Computed values

Within r²SCAN, hexagonal Ti$_{2}$CoS$_{3}$ (space group No. 182) (remark: not the ground state; doubtful: the cell and its end members may not have kept one structure) is found to have an energy of mixing from TiS and CoS in the P63/mmc structure of -59.67 meV/atom. Within r²SCAN, trigonal TiCoS$_{2}$ (space group No. 162) (remark: doubtful: the cell and its end members may not have kept one structure) is found to have an energy of mixing from TiS and CoS in the P63/mmc structure of -115.5 meV/atom.